Simulation summary

SrTiO2Se (Pmm2) (under an applied pressure of 2.5 GPa) was studied in PET-OMat-S (machine-learned potential), where its cell volume per atom equals 17.5 Å³ per atom.